Computed values

MgHfN2 (R-3m) by HSE06 -> calculated Eg 2.2 eV
NaSrHgBi (P42/mmc, No. 131) by r2SCAN+rVV10 (remark: without spin-orbit coupling) -> calculated Eg 0.5 eV